Simulation summary

MoRhRuW (P4/mmm), 4 + 4 superlattice
functional: r2SCAN meta-GGA
calculated energy gap: 0.00 eV

Al2NbTi (P4/mmm), 1 + 1 superlattice
functional: DFT (PBEsol)
calculated energy gap: 0.00 eV

Cd2FeNiZn4 (P4/mmm)
functional: DFT-LDA
calculated energy gap: 0.00 eV

Ba2BrCINP (Pm), 2 + 2 superlattice
functional: DFT (PBEsol)
heat of formation: -1.24 eV per atom

NiAs-type aluminium phosphide (P63/mmc)
functional: r2SCAN meta-GGA
elastic stiffness coefficient c33: 226.6 GPa
elastic stiffness coefficient c44: 41.42 GPa
ν_VRH: 0.290
longitudinal sound speed in the polycrystalline material: 7.900 km/s
aggregate shear-wave velocity V_S: 4.293 km/s
elastic Debye temperature θ_D: 566.0 K
expt.: AlP (F-43m): Debye temperature = 687 K (300 K)

AgIn4Ni (P4/mbm), 2 + 2 superlattice
functional: AM05
heat of formation: -0.03 eV per atom

BiCs2PdSb (Amm2), 1 + 1 superlattice
functional: r2SCAN meta-GGA
average electron effective mass: 0.32 m_0

ordered SnS0.25Se0.75 (Pm)
functional: r2SCAN+rVV10
V/N: 26.7 A^3/atom

CuInSSe (P-4), 2 + 2 superlattice
functional: AM05
heat of formation: -0.41 eV per atom

S2Se2SrY2 (P2), 2 + 2 superlattice
functional: DFT (PBEsol)
heat of formation: -2.04 eV per atom

ordered Rb0.5K0.5CuC2 (P-4m2), 1 + 1 superlattice
functional: HSE06+BSE
binding energy E_bind of the lowest momentum-direct exciton: 0.946 eV
energy of the first bright exciton: 2.471 eV
energy at which optical absorption first reaches 10 per micrometre: 2.439 eV

AlMoNbV (Ama2)
functional: r2SCAN meta-GGA
remark: doubtful: the average over energy may be far from the value at the Fermi level itself, and can even change the other way
density of states N(E) averaged over approximately E_F ± 0.4 eV: 1.068 states/eV per atom

Ca2PtRhSi2 (P21/m), 2 + 2 superlattice
functional: PET-OMat-S (machine-learned potential)
Hill shear modulus: 42.81 GPa
Hill-averaged Young's modulus: 105.1 GPa
ν_VRH: 0.228
longitudinal sound speed in the polycrystalline material: 4.505 km/s
aggregate shear-wave velocity V_S: 2.676 km/s
elastic Debye temperature θ_D: 324.4 K

Ca2CdZnSe2S2 (Pm), 2 + 2 superlattice
functional: PET-MAD-S 1.6+D3(BJ) (machine-learned potential)
V/N: 27.8 A^3/atom

Ba2SrMgSe2S2 (Pm), 1 + 1 superlattice
functional: HSE06 hybrid DFT
average electron effective mass: 0.43 m_0

ordered Ga2Se1.5S0.5Te (Cm)
functional: HSE06 hybrid DFT
ρ: 4.684 g/cm3
mean nearest-neighbour (NN) spacing: 2.414 Å
lattice parameter a: 12.79 Å
cell parameter along the b axis: 7.285 Å
c lattice constant: 7.300 Å
conventional-cell β: 123.2 degrees